DFT results

quartz (silica) (P3221, no. 154), (0001) slab, 7.3 Å film | r²SCAN | electron affinity χ: 4.5 eV; vs experiment: SiO2 (phase not stated): electron affinity 0.9 eV